4H-SiC (P63mc), F on C's site, on the hexagonal site of C, net spin 1 μB at charge 0 and 0 μB at charge -1, in a metastable form at charge 0 by r2SCAN (remark: from an extrapolated curve; such barriers missed their lab check, and real ones can be far lower) -> classical barrier to hole trapping by the defect in charge state -1, from configuration-coordinate curves 2.26 eV
monoclinic hafnium oxide, As-on-Hf substitution, N↑ − N↓ equivalent to 1 μB at q = -2 and 0 μB at q = -3 by DD-r2SCAN (remark: one charge is never the lowest (negative U); the same atoms are lower as another defect; such barriers missed their lab check, and real ones can be far lower) -> classical electron capture barrier at charge -2 from the configuration coordinate diagram 0.03 eV, activation barrier for capture of an electron at charge -2, Marcus model 0.03 eV
beta-gallium oxide, C-on-O substitution, 4-fold Ga-coordinated O site, mean distance 2.01 Å, total magnetic moment 1 μB for q = -1 and 0 μB for q = -2, metastable configuration for q = -1 by HSE06 (remark: the host also self-traps holes; from an extrapolated curve; such barriers missed their lab check, and real ones can be far lower) -> classical barrier to hole trapping by the defect in charge state -2, from configuration-coordinate curves 1.61 eV
β-silicon nitride (#176), Se-on-N substitution, 3-fold Si-coordinated N site, mean distance 1.73 Å, total magnetic moment 0 μB for q = +1 and 1 μB for q = 0, metastable configuration for q = +1 by HISS (remark: one charge is never the lowest (negative U); one vibration describes it poorly; from an extrapolated curve; such barriers missed their lab check, and real ones can be far lower) -> classical electron capture barrier at charge +1 from the configuration coordinate diagram 0.00 eV, activation barrier for capture of an electron at charge +1, Marcus model 0.01 eV, Marcus hole-capture barrier, q = 0 0.45 eV
silicon, complex formed by a Te substitutional and an Au substitutional, N↑ − N↓ equivalent to 2 μB at q = +1 and 1 μB at q = 0 by HISS (remark: the spin is unsure; from an extrapolated curve; such barriers missed their lab check, and real ones can be far lower) -> classical electron capture barrier at charge +1 from the configuration coordinate diagram 0.62 eV, classical barrier to hole trapping by the defect in charge state 0, from configuration-coordinate curves 0.32 eV
alpha-alumina (#167), Ru in an interstitial position, N↑ − N↓ equivalent to 2 μB at q = +4 and 1 μB at q = +3 by HSE06 (remark: the same atoms are lower as another defect; it has rearranged away from the named sites; an unsure charge correction; such barriers missed their lab check, and real ones can be far lower) -> classical barrier to hole trapping by the defect in charge state +3, from configuration-coordinate curves 0.00 eV, Marcus hole-capture barrier, q = +3 0.00 eV
monoclinic ZrO2 (P21/c), S on O's site, on the O site with 3 Zr neighbours at a mean 2.09 Å, net spin 0 μB at charge +6 and 1 μB at charge +5, in a metastable form at charge +6 by HSE06 (remark: it has rearranged away from the named sites; one charge is never the lowest (negative U); an unsure charge correction; one vibration describes it poorly; the host also self-traps holes; such barriers missed their lab check, and real ones can be far lower) -> classical barrier to hole trapping by the defect in charge state +5, from configuration-coordinate curves 0.49 eV, Marcus hole-capture barrier, q = +5 0.02 eV
wurtzite GaN (P63mc), vacancy of N next to interstitial H, net spin 0 μB at charge +2 and 1 μB at charge +1 by r2SCAN (remark: one charge is never the lowest (negative U); one vibration describes it poorly; from an extrapolated curve; such barriers missed their lab check, and real ones can be far lower) -> classical electron capture barrier at charge +2 from the configuration coordinate diagram 0.10 eV, activation barrier for capture of an electron at charge +2, Marcus model 0.09 eV, Marcus hole-capture barrier, q = +1 0.12 eV
ordered Hf0.5Zr0.5O2 (#7), Co-on-Hf substitution, N↑ − N↓ equivalent to 5 μB at q = 0 and 4 μB at q = -1 by HISS (remark: the same atoms are lower as another defect; a real capture probably passes through an excited state; the carrier changes its orbital on the way; the host also self-traps holes; from an extrapolated curve; such barriers missed their lab check, and real ones can be far lower) -> classical barrier to hole trapping by the defect in charge state -1, from configuration-coordinate curves 0.01 eV
germanium, Cu substitutional, N↑ − N↓ equivalent to 2 μB at q = -1 and 1 μB at q = -2 by r2SCAN (remark: the spin is unsure; depends on the cell's size; the carrier changes its orbital on the way; from an extrapolated curve; such barriers missed their lab check, and real ones can be far lower) -> classical electron capture barrier at charge -1 from the configuration coordinate diagram 0.08 eV